Computed values

Within MS-B86bl, ZrSnSi2O8 (I-4) (remark: doubtful) is found to have a hole mass (harmonic mean over directions) of 1.657 m_e.

K2Se5 (C2/m) (at 4 GPa) was studied in MGGAC, where its hole mass (harmonic mean over directions) equals 0.415 m_e.

C8H16N2O8S2 (P-1) (-1.5% uniaxial strain along [001], other dimensions held) was studied in rVV10 (remark: doubtful), where its hole mass (harmonic mean over directions) equals 8.305 m_e.

AgVO3 (R-3) was studied in revTPSS, where its hole mass (harmonic mean over directions) equals 1.884 m_e.

C10H8N2S2 (P2_1/c) (at 1.5 GPa) was studied in r2SCAN+D3(BJ) (remark: doubtful: the cell isn't fully relaxed), where its hole mass (harmonic mean over directions) equals 1.099 m_e.

Cs2MgSi (Cmcm) was studied in r2SCAN, where its hole mass (harmonic mean over directions) equals 0.795 m_e.

Within HLE17, MgCoAl4O8 (F-43m) is found to have a hole mass (harmonic mean over directions) of 4.067 m_e and a largest spin moment on one atom of 2.617 μB.

Ca4ZnS5 (R-3m) was studied in PBEsol, where its hole mass (harmonic mean over directions) equals 0.533 m_e.

AgGaSe2O8 (C2/m) (+3.6% uniaxial strain along [001], other dimensions held) was studied in LDA (remark: doubtful), where its hole mass (harmonic mean over directions) equals 3.342 m_e.

Within optB86b-vdW, C2H3P5O2 (P212121) is found to have a hole mass (harmonic mean over directions) of 2.084 m_e.

NaLi2Rh3S6 (R-3) (+1.6% uniaxial strain along [0001]) was studied in r2SCAN, where its hole mass (harmonic mean over directions) equals 1.358 m_e, its energy relative to the unstrained cell equals 1.046 meV/atom and its uniaxial stress, positive in tension equals 1.261 GPa.

Within v2-sregTM, PbSnS2 (Amm2) (on the lattice of PbSnSe2) (remark: doubtful) is found to have a hole mass (harmonic mean over directions) of 0.346 m_e.

C6H9N3Se2 (P21) was studied in optB88-vdW, where its hole mass (harmonic mean over directions) equals 1.920 m_e.

Within MS-B86bl, In3Al2B3P8 (P222) (-1% biaxial strain in the (010) plane) is found to have a hole mass (harmonic mean over directions) of 0.268 m_e, an energy relative to the unstrained cell of 1.979 meV/atom and a mean in-plane stress, positive in tension of -1.704 GPa.

Within LDA, HgI (I4/mmm) (remark: doubtful) is found to have a hole mass (harmonic mean over directions) of 0.505 m_e.

SrSbVO5 (P-1) was studied in PBEsol, where its hole mass (harmonic mean over directions) equals 1.618 m_e.

Within MGGAC, C17H22O5S (P1) (at 6 GPa) is found to have a hole mass (harmonic mean over directions) of 2.896 m_e.

MgSn2O3 (C2/m) was studied in rev-vdW-DF2 (remark: doubtful), where its hole mass (harmonic mean over directions) equals 1.271 m_e.

Within mTASK, CH6BF4N3 (R3m) (at 3 GPa) (remark: doubtful) is found to have a hole mass (harmonic mean over directions) of 4.005 m_e.

NaTaO3 (Cmmm) was studied in LDA, where its hole mass (harmonic mean over directions) equals 2.067 m_e.

Within PBEsol, BaSr2Ti3O9 (P-3m1) (remark: doubtful) is found to have a hole mass (harmonic mean over directions) of 1.125 m_e.

Within OFR2, C26H8Br2F14N2O4 (P-1) (remark: doubtful) is found to have a hole mass (harmonic mean over directions) of 4.487 m_e.

Within r2SCAN, BaSi7P10 (P1) is found to have a hole mass (harmonic mean over directions) of 1.239 m_e.

C5H10N10O2 (P-1) (at 2 GPa) was studied in HSE06+D3 (remark: doubtful), where its hole mass (harmonic mean over directions) equals 5.392 m_e.